amorphous InGaZnO4, metal with a share of the trapped electrons at interstitial H (charge -1; with two electrons trapped on metals) by LAK ΔSCF on r2SCAN geometries (remark: not checked against measurements; a learned potential made the glass; some sites may ionize in a larger cell; some sites aren't minima in HSE06; most sites include a lasting rearrangement of the glass; most sites are probably less stable than at charge +1) -> 1σ width of the In 3d core-level shift (CLS) distribution for the 68 sites where that species is In 0.28 eV, 1σ width of the Zn 2p core-level shift (CLS) distribution for the 24 sites where that species is Zn 0.36 eV